DFT results

According to DFT (LDA), Hf$_{2}$Se$_{3}$S (No. 8) (remark: doubtful: the gap is so narrow that the bands may be inverted) has a hole mass (harmonic mean over directions) of 0.301 m_e.
According to optB88-vdW, B2 AlIr (No. 221) (remark: doubtful) has a density of states within about 0.4 eV of the Fermi level of 0.259 states/eV per atom.
According to DFT-PBE, the (010) surface of NbW (Cmme) (9.1 Å film) has a mean distance to the nearest neighbour of 2.745 Å, a distance between the film's outermost nuclei of 6.889 Å and a shortest distance between two atoms of 2.703 Å.
According to TPSS, B substituting for C (site 1 of 2) in Si5C4Ge (Imm2) (25% B) has a density of states within about 0.4 eV of the Fermi level of 0.083 states/eV per atom.
According to DFT-PBE, the (110) surface of Ir4ZnAlB4 (C2/m) (8.5 Å film) has a density of states within about 0.2 eV of the Fermi level of 0.552 states/eV per atom.
According to r2SCAN+rVV10, the (0001) surface plane of AgAu$_{2}$ (No. 164) (14.1 Å thick) (remark: doubtful) has a work function of 5.00 eV.
According to DFT-PBEsol, the (010) surface of TlBS3 (P21/c) (5.9 Å film) has a computed smallest direct gap of 2.431 eV.
At the DFT-PBEsol level, the (100) surface plane of dimanganese arsenide (No. 129) (3.6 Å thick) shows a mean distance to the nearest neighbour of 2.439 Å, a distance between the film's outermost nuclei of 2.237 Å and a shortest distance between two atoms of 2.416 Å.
At the MACE-MPA-0 (machine-learned potential) level, the (010) surface of Zr2PtNi (P21/m) (8.4 Å film) shows a surface energy of 1.69 J/m2.
According to DFT (LDA), ZrTe2 (P-3m1) has a density of states within about 0.2 eV of the Fermi level of 0.334 states/eV per atom and a mean Fermi velocity of 5.468 10⁵ m/s.
According to PET-OMat-S (machine-learned potential), the (110) surface plane of NbTa$_{2}$C$_{2}$Si (No. 107) (4.4 Å thick) has a surface energy of 1.70 J/m2.
At the DFT-PBE level, a nanosheet of 1T-germanium diiodide (2 ML) shows an electron effective mass of 0.22 m_e.